formula  space group  system  theory  50% quantile of the κ$_L$-weighted phonon frequency distribution for a 100 nm grain size [cm⁻¹]  90% quantile of the κ$_L$-weighted phonon frequency distribution for a 100 nm grain size [cm⁻¹]
BaLa$_2$Ta$_2$N$_6$  I4/mmm, tetragonal  at 300 K  r2SCAN  101  450